Computed values

| Compound | Case | Functional | Si–C interatomic distance for the new bond in the product structure [Å] |
|---|---|---|---|
| (2×1) dimer reconstruction of silicon (100) bearing one chemisorbed hydrogen atom on each dimer atom | reaction Si-H* + GaEt3 → Si-Et* + GaHEt2 (ligand's swap with surface hydrogen), 1.18 nm² supercell | r2SCAN+rVV10 | 1.90 |